{"formula": "MoOI3* on Mo(110)", "xc": "detailed balance with unit sticking on RPBE//rev-vdW-DF2", "remark": "the same calculation in rev-vdW-DF2 missed its lab check on binding energies; some starts fell apart, so it may be short-lived", "log10 of the thermal desorption rate constant k_des in s⁻¹ at 200 °C": -28.7, "log10 of the thermal desorption rate constant k_des in s⁻¹ at 300 °C": -20.4, "log10 of the thermal desorption rate constant k_des in s⁻¹ at 400 °C": -14.5}